Simulation summary

CrFeO$_3$ [R$\bar{3}$, rhombohedral], -1.2% uniaxial deformation along [0001] by PBE → maximum spin magnetic moment on a single atom 3.764 μ_B, total energy per atom referenced to zero strain 0.916 meV per atom, applied uniaxial stress (σ > 0 for tension) -2.193 GPa
AgSrN [P4$_2$/mmc, tetragonal] by PET-MAD-S 1.6 (machine-learned potential) (remark: without LO-TO splitting) → highest Γ-point phonon frequency 649 cm^-1
zinc-blende gallium(III) phosphide by PBE+D3(BJ) → theoretical bandgap 1.59 eV; vs measured: band gap = 2.24 eV (p-type)
SnPBr [P3m1], at 2 GPa by r2SCAN+rVV10 → frequency of the lowest Γ-point optical mode (negative values denote imaginary frequencies) 38.55 cm^-1
α-quartz beryllium difluoride, ε$_{biax}$ = +0.75% in the (0001) plane by MACE-MPA-0+D3(BJ) (machine-learned potential) → total energy per atom referenced to zero strain 0.245 meV per atom, mean in-plane stress σ$_∥$ (positive = tensile) 0.444 GPa
simple cubic elemental silicon by MS2 (remark: doubtful) → mean magnitude of the group velocity on the Fermi surface 13.13 10⁵ m/s
CoPtNi$_6$ [Pmm2, orthorhombic] by LDA (remark: doubtful: it includes the strain energy of another functional's geometry) → formation energy 0.01 eV per atom
Na$_2$H$_2$NI [Pm, monoclinic] by PBE → atomic volume 17.6 Å³/atom
TaMoIr3Co3 [Amm2], +1.5% biaxial strain in the (010) plane, other dimensions held by PBE → theoretical bandgap 0.00 eV
NbSTe [P-6m2], +1.2% shear strain between [1-100] and [0001] by optB88-vdW → density of electronic states g(E) within roughly 0.2 eV on either side of the Fermi level 1.114 states/eV per atom
ordered Zr$_{0.5}$Hf$_{0.5}$C [P4/mmm, tetragonal], lattice fixed to that of ZrTiC$_2$ by PET-OMAD-S (machine-learned potential) → shear modulus (VRH average) 183.4 GPa, VRH Young's modulus 460.0 GPa, single-crystal elastic constant C11 539.8 GPa, single-crystal elastic constant C12 275.8 GPa, single-crystal elastic constant C13 111.2 GPa, single-crystal elastic constant C33 732.6 GPa
MgZnNF [P$\bar{6}$m2, hexagonal] by PBE → atomic volume 12.4 Å³/atom
La$_4$YLuO$_9$ [Cm, monoclinic], ε$_{biax}$ = -0.5% in the (100) plane by PBEsol → theoretical minimum direct band gap 3.932 eV
TaWCo$_6$ [P$\bar{6}$m2, hexagonal] by PBE → unit-cell edge length a 5.134 angstrom, lattice parameter c 4.124 angstrom, density 12.67 g/cc, ⟨d$_{NN}$⟩ 2.490 angstrom, minimum first-shell coordination distance d$_{min}$ of Ta 2.567 angstrom, maximum distance from Ta to its first-shell neighbors 2.583 angstrom
Sc$_2$AuGaGe$_2$ [Pmm2, orthorhombic] by PBE → theoretical bandgap 0.00 eV
Cs2Ni3MnF12 [R-3m] by PBE+U → unit-cell edge length a 7.329 angstrom, lattice parameter c 18.33 angstrom